| compound | symmetry | system | functional | remark | result |
|---|---|---|---|---|---|
| Pb2FeBiO6 | Fm-3m | - | HSE06 hybrid DFT | doubtful: it includes the strain energy of another functional's geometry | energy of formation -1.05 eV per atom |
| BaFeS2O8 | P-3m1 | +0.75% [0001] uniaxial strain | HSE06 hybrid DFT | - | lattice constant a 5.210 Å; lattice constant c 7.499 Å; density 3.630 g/cm³; mean distance to the nearest neighbour 1.641 Å; shortest distance from Ba to its first shell of neighbours 2.878 Å; longest distance from Ba to its first shell of neighbours 3.041 Å |
| BaScSiF | P4/nmm | - | SCAN+rVV10 | - | calculated band gap 0.88 eV |
| Zr4Pd5In | P4/mmm | - | BLYP | doubtful: it includes the strain energy of another functional's geometry | energy of formation -0.58 eV per atom |
| Ni3AgCu4 | P2/m | - | PET-OMat-S (machine-learned potential) | without LO-TO splitting | top optical phonon 277 cm⁻¹ |
| TaNi4Al5 | P4/mmm | (001)-plane biaxial strain: +1% | MACE-MPA-0 (machine-learned potential) | - | energy relative to the unstrained cell 1.540 meV/atom; mean in-plane stress, positive in tension 1.927 GPa |
| Fe3Pd4 | R3 | - | r2SCAN meta-GGA | - | density 10.06 g/cm³; mean distance to the nearest neighbour 2.636 Å; lattice constant a 7.108 Å; lattice constant c 6.714 Å; mean distance from the Pd site to its 12 nearest neighbours 2.714 Å |
| Li2YLuS4 | I-4m2 | - | r2SCAN meta-GGA | - | onset of strong absorption (10 per μm) 3.432 eV; reflectance at 589 nm 19.49 %; refractive index at 589 nm 2.581; extinction coefficient at 589 nm 0.000; refractive index at 193 nm 2.136; extinction coefficient at 193 nm 1.373 |
| MoMnAs | P-43m | +0.75% [110] uniaxial strain | r2SCAN meta-GGA | - | density 8.131 g/cm³; mean distance to the nearest neighbour 2.434 Å; shortest distance from Mn to its first shell of neighbours 2.373 Å; longest distance from Mn to its first shell of neighbours 2.550 Å; mean transverse strain -0.245 % |
| C3H6MoN2O6 | P21/m | at 1.5 gigapascals | rVV10 | - | calculated smallest direct gap 2.506 eV |
| CsK2MnSe4 | I-42m | - | DFT (PBEsol) | - | volume 35.2 Å³ per atom |
| CsRbPdSi2 | P3m1 | - | DFT (PBEsol) | - | mean electron mass 0.36 electron masses |
| Cu4O3 | I41/amd | -2.4% biaxial strain parallel to (110), zero out-of-plane strain | CHGNet 0.3.0 (machine-learned potential) | - | energy relative to the unstrained cell 11.20 meV/atom; mean in-plane stress, positive in tension -6.733 GPa |
| tin ditelluride (SnTe2) | Fd-3m | - | r2SCAN meta-GGA | - | bulk modulus 24 GPa |
| Ti5N4 | R-3m | keeping the Hf5N4 lattice | r2SCAN meta-GGA | - | mean distance to the nearest neighbour 2.168 Å; mean distance from the Ti site to its first shell of neighbours 2.200 Å |
| MgHgTe2 | Pmn21 | +0.75% uniaxial strain along [010] | HSE06 hybrid DFT | - | calculated smallest direct gap 1.311 eV; hole mass (harmonic mean over directions) 0.434 m_e; energy relative to the unstrained cell 0.236 meV/atom; uniaxial stress, positive in tension 0.293 GPa |
| HgGeTeO6 | P312 | - | DFT (PBEsol) | - | elastic constant C33 135.4 GPa; elastic constant C44 16.47 GPa; Poisson's ratio (Hill average) 0.368; longitudinal speed of sound in a polycrystal 4.880 km/s; transverse speed of sound in a polycrystal 2.232 km/s; elastic Debye temperature 323.3 K |
| Ti3NiS6 | R-3 | - | r2SCAN meta-GGA | - | density of states within about 0.2 eV of the Fermi level 0.343 states/eV per atom |
| Fe9Mo3Co2 | Amm2 | - | r2SCAN meta-GGA | doubtful | lattice constant a 4.137 Å; lattice constant b 4.137 Å; lattice constant c 20.34 Å; density 8.667 g/cm³; mean distance to the nearest neighbour 2.510 Å; shortest distance from Mo to its first shell of neighbours 2.518 Å |
| MgMnCu4Zn2 | P4/mmm | (100)-plane biaxial strain: -1.5% | DFT (PBEsol) | - | density of states within about 0.4 eV of the Fermi level 0.364 states/eV per atom; largest spin moment on one atom 3.349 μB; energy relative to the unstrained cell 4.568 meV/atom; mean in-plane stress, positive in tension -3.650 GPa |
| Ti3Cu2Al | P4/mmm | - | TM | doubtful: it includes the strain energy of another functional's geometry | energy of formation -0.16 eV per atom |
| BaCaSnO4 | Cmc21 | keeping the BaSrSnO4 lattice | HSE06 hybrid DFT | - | calculated smallest direct gap 4.248 eV |
| TaSnSi6C4Ge4 | Amm2 | - | GFN1-xTB (tight binding) | - | density of states within about 0.4 eV of the Fermi level 0.469 states/eV per atom |
| InAl2 | P-3m1 | -1% biaxial strain in the (0001) plane | r2SCAN meta-GGA | without LO-TO splitting | top optical phonon 269 cm⁻¹ |
| Pb4Sn2Te3Se3 | C2/m | - | BEEF-vdW | - | calculated band gap 0.39 eV |
| Na2YAsO4 | P2/m | - | MACE-MPA-0 (machine-learned potential) | - | volume 13.5 Å³ per atom |
| dipalladium silicide (Pd2Si) | P-62m | (11-20)-plane biaxial strain: -3% | HSE06 hybrid DFT | - | density of states within about 0.2 eV of the Fermi level 0.159 states/eV per atom; energy relative to the unstrained cell 13.46 meV/atom; mean in-plane stress, positive in tension -5.220 GPa |
| Ni6Cu2Zn | Fmmm | - | r2SCAN meta-GGA | - | bulk modulus 189 GPa |
| Sc8C2N2Se3S | C2/m | (001)-plane biaxial strain: -4.5% | SevenNet-l3i5 (machine-learned potential) | - | energy relative to the unstrained cell 47.98 meV/atom; mean in-plane stress, positive in tension -11.58 GPa |
| PdCoSi4 | R-3m | - | r2SCAN meta-GGA | - | volume 14.1 Å³ per atom |
| Cu2HfTe3 | P21/m | - | r2SCAN+D3(BJ) | - | energy of formation -0.51 eV per atom |
| C2H6N10S2 | P-1 | at 4.5 gigapascals | rVV10 | - | lowest optical phonon at the zone centre (negative if imaginary) 120.5 cm⁻¹ |